First-principles data

r²SCAN+rVV10 gives a 3-atom bismuth nucleus on the clean NiAl(110) surface (unreacted with the surface) (remark: this method missed its lab check) an energy of the heaped or upright form less the flat-lying form of 3.43 eV. PBEsol gives Mo_5 on clean α-MoO3(010) (unreacted with the surface) (remark: the same calculation in r2SCAN+rVV10 missed its lab check; an atom lies within the surface; a larger cell may hold a lower, longer shape) an energy of the heaped or upright form less the flat-lying form of -0.60 eV. r²SCAN+rVV10 gives Au_4 supported on the 0.5 ML (2×1) phase of O chemisorbed in the threefold hollows of W(110) (unreacted with the surface) (remark: this method missed its lab check; a larger cell may hold a lower, longer shape; the flat form isn't level) an energy of the heaped or upright form less the flat-lying form of -1.41 eV. RPBE predicts that a 5-atom rhenium nucleus on the clean TiC(100) surface (unreacted with the surface) (remark: the same calculation in r2SCAN+rVV10 missed its lab check) has an energy of the heaped or upright form less the flat-lying form of -0.07 eV.